First-principles data

HSE06 gives a neutral Al-site vacancy (site 2 of 3) in InAl5P6 (C222) (supercell size: 24 atoms) a computed highest occupied to lowest unoccupied eigenvalue gap of 0.000 eV.